First-principles data

Compound  Space group  Case  Method  Incompressibility [GPa]  observed
wurtzite AlN  P6$_3$mc  at 10 GPa  PBEsol  241  AlN (wurtzite, P63mc) at ambient pressure: bulk modulus = 208 GPa